Calculated properties

Ru2P2Se (Cmc21)
functional: r2SCAN+rVV10
E_f: -0.46 eV atom⁻¹

V₃NbO₁₀ (P-4m2)
functional: r2SCAN+rVV10
E_f: -2.54 eV atom⁻¹

WN2 (P-6m2)
functional: DFT-r2SCAN
E_f: -0.36 eV atom⁻¹

AlInO (P2₁/c)
functional: DFT-r2SCAN
E_f: -1.75 eV atom⁻¹

BeNiHfS4 (P3m1)
functional: r2SCAN+rVV10
E_f: -1.11 eV atom⁻¹

Ga₂ScNiS₅ (P3m1)
functional: rev-vdW-DF2
E_f: -0.99 eV atom⁻¹

PtGaTaTe5 (P63mc)
functional: r2SCAN+rVV10
E_f: -0.33 eV atom⁻¹

YV5Co3 (P-3m1)
functional: DFT-r2SCAN
E_f: 0.02 eV atom⁻¹

Hf₂CoSe₆ (P-3m1)
functional: optB86b-vdW
E_f: -0.97 eV atom⁻¹

ZrFeO₄ (I4₁/a)
functional: r2SCAN+U
E_f: -2.47 eV atom⁻¹

SnAu₂Cs₂ (Fdd2)
functional: DFT-r2SCAN
E_f: -0.43 eV atom⁻¹

VMgSiO₄ (P4₁22)
functional: DFT-r2SCAN
E_f: -2.82 eV atom⁻¹

Nb₇Ta₈CrS₈ (P4mm)
functional: r2SCAN+rVV10
E_f: -0.75 eV atom⁻¹

CuHf₂Si₃ (Cmcm)
functional: DFT-r2SCAN
E_f: -0.60 eV atom⁻¹

SnGe2Sb (P21/m)
functional: r2SCAN+rVV10
E_f: 0.03 eV atom⁻¹

Zn₃Cu₂O₄ (P-3m1)
functional: DFT-r2SCAN
E_f: -1.19 eV atom⁻¹

Ta₇Si (C2/m)
functional: DFT-r2SCAN
E_f: -0.23 eV atom⁻¹

Ba2AgC (P-1)
functional: DFT-r2SCAN
E_f: -0.17 eV atom⁻¹

Ba₃B₂ (Cmcm)
functional: DFT-r2SCAN
E_f: -0.10 eV atom⁻¹

WBaS₄ (I4₁/a)
functional: r2SCAN+rVV10
E_f: -1.21 eV atom⁻¹

Cs₄SiBr₃ (P-42m)
functional: DFT-r2SCAN
E_f: -1.49 eV atom⁻¹

TiHf₂N₄ (C2/m)
functional: DFT-r2SCAN
E_f: -1.76 eV atom⁻¹

HfZn₃O₅ (Pc)
functional: DFT-r2SCAN
E_f: -2.33 eV atom⁻¹

Fe₁₈ReMo₄VLu₁₂ (P-3m1)
functional: DFT-r2SCAN
E_f: -0.03 eV atom⁻¹

MnScThO5 (I4mm)
functional: r2SCAN+U
E_f: -3.25 eV atom⁻¹

InBiO₃ (Cmc2₁)
functional: DFT-r2SCAN
E_f: -1.51 eV atom⁻¹

RuNiCl₆ (R-3)
functional: r2SCAN+U+rVV10
E_f: -0.75 eV atom⁻¹

Mn₂Mg₃N₄ (R-3m)
functional: DFT-r2SCAN
E_f: -0.70 eV atom⁻¹

GaRuMn₃Sb₅ (P3m1)
functional: r2SCAN+rVV10
E_f: -0.21 eV atom⁻¹

Fe₅O₈ (P4₃2₁2)
functional: DFT-HSE06
E_f: -1.61 eV atom⁻¹

NiTi₂B₃ (Cmcm)
functional: DFT-r2SCAN
E_f: -0.92 eV atom⁻¹

TcTiO₄ (P-42₁m)
functional: r2SCAN+U
E_f: -2.53 eV atom⁻¹